{"compound": "double perovskite Ba2MnWO6", "space_group": "Fm-3m", "method": "r2SCAN+U", "crystallographic density Dx [g/cc]": 7.28, "energy above the lowest-energy combination of other phases [meV/atom]": -59}
{"compound": "Si3Te5Se", "space_group": "P21/c, No. 14", "method": "r2SCAN", "crystallographic density Dx [g/cc]": 4.47, "cohesive energy (E_coh) [eV atom⁻¹]": 3.26}
{"compound": "ZnCoRhO4", "space_group": "Imma", "method": "r2SCAN", "crystallographic density Dx [g/cc]": 6.78, "energy above the lowest-energy combination of other phases [meV/atom]": 11, "cohesive energy (E_coh) [eV atom⁻¹]": 4.60}
{"compound": "yttrium scandium gold antimonide YSc2Au3Sb4", "space_group": "I-42d, No. 122", "method": "r2SCAN+rVV10", "crystallographic density Dx [g/cc]": 9.18, "energy above the lowest-energy combination of other phases [meV/atom]": 38, "cohesive energy (E_coh) [eV atom⁻¹]": 4.30}